Simulation summary

orthorhombic ordered Mg₀.₂Zn₀.₈Se₀.₂Te₀.₈ [Imm2] by DFT-r2SCAN => lowest optical phonon at the zone centre (negative if imaginary) 42.22 cm⁻¹, mean electronic relative permittivity 6.955, long-wavelength refractive index (mean over directions) 2.637